The neutral P vacancy (V_P) in CuAu-ordered In₀.₅Ga₀.₅P in P-4m2, No. 115 (phosphorus chemical potential at its upper limit) was studied in r2SCAN meta-GGA, where its energy of formation equals 3.14 eV.
Within r2SCAN meta-GGA, a neutral O vacancy in Sr2InTaO6 in C2/m (site 8j at 0.04 0.26 0.3, O-rich) is found to have an energy of formation of 5.23 eV.
Within r2SCAN+U, the neutral Co vacancy (V_Co) in wurtzite cobalt(II) oxide (cobalt chemical potential at its upper limit) is found to have an energy of formation of 3.31 eV.
Within r2SCAN meta-GGA, the neutral Ca vacancy (V_Ca) in tetragonal Sr₂CaZn in P4/mmm, No. 123 (calcium chemical potential at its upper limit) is found to have an energy of formation of 1.09 eV.
A neutral O vacancy in Mg2VO3 in Immm (site 2d at 0.5 0 0.5, O-rich) was studied in r2SCAN+U, where its energy of formation equals 6.68 eV.
Within r2SCAN meta-GGA, the neutral O vacancy (V_O) in rhombohedral GaAlO₃ in R32, No. 155 (Wyckoff position 9e at (0.71, 0, 0.5), O-rich limit) is found to have an energy of formation of 5.47 eV.
Within r2SCAN meta-GGA, the neutral Fe vacancy (V_Fe) in cubic FeTe₂ (iron ditelluride) in Pa-3, No. 205 (iron chemical potential at its upper limit) is found to have an energy of formation of 0.21 eV.
The neutral F vacancy (V_F) in hexagonal RbZnBe₃F₉ in P-6c2, No. 188 (12l site at (0.08, 0.42, 0.12), under F-rich conditions) was studied in r2SCAN meta-GGA, where its energy of formation equals 6.64 eV.
Within r2SCAN+rVV10, the neutral H vacancy (V_H) in monoclinic C₁₄H₈Cu₂N₆O in C2/c, No. 15 (8f site at (0.21, 0.12, 0.8), H-rich conditions) is found to have an energy of formation of 2.44 eV.
Within r2SCAN+rVV10, the neutral Zr vacancy (V_Zr) in monoclinic ordered Zr₀.₅Ti₀.₅Se₂ in P2/m, No. 10 (zirconium chemical potential at its upper limit) is found to have an energy of formation of 6.84 eV.
Within r2SCAN meta-GGA, the neutral F vacancy (V_F) in α-aluminum fluoride in R-3c, No. 167 (fluorine chemical potential at its upper limit) is found to have an energy of formation of 7.28 eV.
The neutral W vacancy (V_W) in orthorhombic KLiWO₄·H₂O in Pbca, No. 61 (tungsten chemical potential at its upper limit) was studied in r2SCAN meta-GGA, where its energy of formation equals 12.48 eV.